Task: estimate the r2SCAN result for an O atom (bonded to 1 In, 1 Ga and 1 Zn; to 2 In, 1 Ga and 1 Zn without the defect; 2.47 Å from the defect) at interstitial H (charge -1; as H on metal; nearest metals In at 1.9 Å, In at 2.2 Å, Ga at 2.6 Å, Ga at 2.6 Å and Zn at 2.8 Å) in amorphous InGaZnO4 (remark: such values missed their lab check; a learned potential made the glass; usually not the lowest form at this charge).
Answer: C_Q(¹⁷O) 4.13 MHz and EFG asymmetry parameter η 0.38